DFT results

compound	symmetry	case	method	remark	formation energy with the Fermi level at midgap [eV]
rhombohedral ScBi3O6	R-3, no. 148	Bi_Sc, 3a site at x = 0, y = 0, z = 0, growth conditions giving the lowest defect formation energy	r2SCAN with HSE06 band edges	further charges may be stable	0.90
Rh2O3(II)-type indium oxide	-	In_i, growth conditions most conducive to defect formation	r2SCAN with HSE06 band edges	further charges may be stable	0.30
trigonal Cd2Na14O9	P-3, no. 147	Cd_i, growth conditions most conducive to defect formation	r2SCAN with HSE06 band edges	further charges may be stable	-0.02
Mg2ZnO3	Cmc21	V on Mg's site, in the growth that favours it most	r2SCAN with HSE06 band edges	further charges may be stable	-0.53
Mg2TeSe	P3m1	Mn on Mg's site, site 1b at 1/3 2/3 0.46, in the growth that favours it most	r2SCAN+rVV10 with HSE06 band edges	-	0.10
rhombohedral SmNaSe2	R-3m, no. 166	Sm_i, growth conditions most conducive to defect formation	r2SCAN+rVV10 with HSE06 band edges	further charges may be stable	-0.29
monoclinic SnTiO3	P2_1/m, no. 11	Ti_i, growth conditions most conducive to defect formation	r2SCAN+rVV10 with HSE06 band edges	further charges may be stable	3.63
rhombohedral BaAl2O7B2	R32, no. 155	La_Ba, growth conditions most conducive to defect formation	r2SCAN with HSE06 band edges	further charges may be stable	0.46
Ca2ZrTiSi2O10	P-1	Nb on Ti's site, in the growth that favours it most	r2SCAN with HSE06 band edges	further charges may be stable	-1.22
wolframite-type magnesium molybdate	P2/c, no. 13	Co_Mg, growth conditions most conducive to defect formation	r2SCAN with HSE06 band edges	further charges may be stable	0.02
H-lanthanum borate	-	Tm_La, growth conditions most conducive to defect formation	r2SCAN with HSE06 band edges	further charges may be stable	0.72
monoclinic TiSi2O6	C2/c, no. 15	Al_Ti, growth conditions most conducive to defect formation	r2SCAN with HSE06 band edges	-	0.90